Formula & Case & Functional & Remark & Result \\
\hline
surface reaction CH$_3$CH$_2$CH$_2$_ads → CH$_3$CHCH$_2$_ads + H_ads on single-crystal Rh(211) & - & r2SCAN+rVV10//rev-vdW-DF2 & the same calculation in rev-vdW-DF2 missed its lab check; the slab's lower magnetic state isn't used & activation barrier from the adsorbed reactant 0.07 eV \\
the reaction SiH2I2* → SiH2I* + I* on Si-terminated tetragonal MoSi2(112) & - & rev-vdW-DF2 & this method missed its lab check & activation barrier from the adsorbed reactant 0.18 eV; energy of the transition state relative to the gas-phase reactant -0.46 eV \\
surface reaction cyclo[C(CH$_2$CH$_3$)CH$_2$CH$_2$CH$_2$CH$_2$CH](ads) → cyclo[C(CH$_2$CH$_3$)CH$_2$CH$_2$CH$_2$CHCH](ads) + H(ads) on Ru(10$\bar{1}$5) & - & optB88-vdW//rev-vdW-DF2 & the same calculation in rev-vdW-DF2 missed its lab check & activation barrier from the adsorbed reactant 0.08 eV; energy of the transition state relative to the gas-phase reactant -1.99 eV \\
Mo(OH)(a) → Mo(a) + OH(a) on the (321) face of molybdenum & - & RPBE//rev-vdW-DF2 & - & activation barrier from the adsorbed reactant 0.42 eV \\
reaction Ti(CH3CH(CH3)O)4* → Ti(CH3CH(CH3)O)3* + CH3CH(CH3)O* on Al-terminated γ-TiAl(110) & - & rev-vdW-DF2 & this method missed its lab check & activation barrier from the adsorbed reactant 0.83 eV; energy of the transition state relative to the gas-phase reactant -2.45 eV \\
the reaction Ta(NH)F5* → Ta(NH)F4* + F* on N-terminated ε-TaN(10-11) & - & optB88-vdW//rev-vdW-DF2 & the same calculation in rev-vdW-DF2 missed its lab check; the barrier may be far too high, as the path may not begin at the reactant's lowest pose & activation barrier from the adsorbed reactant 0.54 eV \\
the reaction IrH(CO)2* → Ir(CO)2* + H* on Ir(111) & - & RPBE//rev-vdW-DF2 & - & activation barrier from the adsorbed reactant 0.31 eV \\
reaction cyclo[CH2CH2CH2CH2CHCH]* → cyclo[CH2CH2CH2CHCHCH]* + H* on Si-terminated TiSi(210) (axes b < c < a) & - & RPBE//rev-vdW-DF2 & - & activation barrier from the adsorbed reactant 1.10 eV; energy of the transition state relative to the gas-phase reactant 1.18 eV \\
the reaction SiN(C(CH3)(NCH(CH3)2))(CH(CH3)2)* → iPr-amd* + Si* on Ni/Si-terminated NiSi(111) & iPr-amd: N,N'-diisopropylacetamidinate & optB88-vdW//rev-vdW-DF2 & the same calculation in rev-vdW-DF2 missed its lab check; the barrier may be too low, as DFT didn't follow the whole path & activation barrier from the adsorbed reactant 0.84 eV \\
CH$_3$N* → CH$_3$* + N* on the Al-terminated Al$_3$Ta(110) surface & - & RPBE//rev-vdW-DF2 & - & activation barrier from the adsorbed reactant 2.03 eV \\
PtI$_2$_ad → PtI_ad + I_ad on PtSi (011) (Si-terminated, axes b < a < c) & - & r2SCAN+rVV10//rev-vdW-DF2 & the same calculation in rev-vdW-DF2 missed its lab check & activation barrier from the adsorbed reactant 0.23 eV \\
the reaction CH2CH* → CH2C* + H* on Si-terminated NbSi2(10-12) & - & rev-vdW-DF2 & this method missed its lab check; the barrier may be far too high, as the path may not begin at the reactant's lowest pose & activation barrier from the adsorbed reactant 0.75 eV \\